Computed values

Task: estimate the RPBE result for diffusion of C along the Σ11 (113)[1-10] symmetric tilt GB in fcc Rh (remark: the same calculation in r2SCAN missed its lab check).
Answer: energy difference between substitutional C and the most stable state of C there 1.40 eV and excess energy of C on an interstitial site over the most favorable C configuration there 0.00 eV